Computed values

Sr2TiPbO6 (strontium titanium lead oxide) (Amm2), at 9 GPa / MACE-MPA-0 (machine-learned potential) / atomic volume 13.3 A^3/atom